Au (gold) (Fm-3m), unsupported (111) film with a thickness of 1.19 nm, made, 5-atomic-layer slab, ordered O adsorption on the top side at a coverage of 6.8 × 10¹⁴ atoms/cm²
functional: r²SCAN
remark: not checked against measurements; partly reconstructed from the ideal cut; the adsorbed layer is unstable against desorbing as molecules
adsorption energy per O atom relative to ½ O2 (negative = bound, no ZPE): 0.21 eV